DFT results

Crystal; Space group; System; Functional; Result
CdZnS2(100) slab; Pmn2_1; 7.9 Å film; DFT-HSE06; "average nearest-neighbor distance ⟨dNN⟩ 2.341 Å; separation of the film's two opposite outermost atomic planes 6.490 Å; minimum interatomic distance 2.259 Å"
TiCu4; Pnma; (001) surface, 19.2 Å film; DFT-r2SCAN; "average nearest-neighbor distance ⟨dNN⟩ 2.507 Å; separation of the film's two opposite outermost atomic planes 17.88 Å; minimum interatomic distance 2.444 Å"
AuIn3; -; (100)-cut slab, about 10 Å thick, with Ag for the outermost In; DFT-PBEsol; "average nearest-neighbor distance ⟨dNN⟩ 2.737 Å; out-of-plane distance between the outermost atoms 8.890 Å"
RuAl6Si2(10-10) slab; P-62m; 17.5 Å film; DFT-r2SCAN; "average nearest-neighbor distance ⟨dNN⟩ 2.511 Å; separation of the film's two opposite outermost atomic planes 15.71 Å; minimum interatomic distance 2.436 Å"
Cs2In2As2O(010) slab; C2/m; 10.8 Å film; DFT-HSE06; "average nearest-neighbor distance ⟨dNN⟩ 2.533 Å; separation of the film's two opposite outermost atomic planes 9.061 Å; minimum interatomic distance 2.011 Å"
NbPtGe; Pnma; (010) surface, 3.9 Å film; DFT-r2SCAN; "average nearest-neighbor distance ⟨dNN⟩ 2.482 Å; separation of the film's two opposite outermost atomic planes 2.800 Å; minimum interatomic distance 2.425 Å"
TiVC; I-42d; (110) surface, 9.7 Å film; DFT-r2SCAN; "average nearest-neighbor distance ⟨dNN⟩ 2.032 Å; separation of the film's two opposite outermost atomic planes 8.922 Å; minimum interatomic distance 1.972 Å"
β-lead dioxide(110) slab; P4_2/mnm; 10.6 Å film; DFT-r2SCAN; "average nearest-neighbor distance ⟨dNN⟩ 2.134 Å; separation of the film's two opposite outermost atomic planes 9.751 Å; minimum interatomic distance 2.108 Å"